A F interstitial in Li₅Sr₂Pd₅ (Pmmm, #47) was studied in r²SCAN, where its binding energy of a single interstitial F atom equals 5.89 eV, its relaxation volume Ω_rel of an interstitial fluorine atom equals 3.1 Å³ and its change in total magnetic moment of the cell on adding one F atom equals 0.00 μ_B.

A F interstitial in orthorhombic In₂Mo₃O₁₂ was studied in r²SCAN, where its binding energy of a single interstitial F atom equals 0.67 eV, its relaxation volume Ω_rel of an interstitial fluorine atom equals -27.4 Å³ and its change in total magnetic moment of the cell on adding one F atom equals 1 μ_B.

A F interstitial in GdGaO₃ (Pnma, #62) was studied in r²SCAN (remark: with the framework broken), where its binding energy of a single interstitial F atom equals -0.86 eV.

Within r²SCAN, interstitial F in Sc8CN3 (R-3m) is found to have a binding energy of a single interstitial F atom of 5.62 eV, a relaxation volume Ω_rel of an interstitial fluorine atom of -1.6 Å³ and a change in total magnetic moment of the cell on adding one F atom of 0.00 μ_B.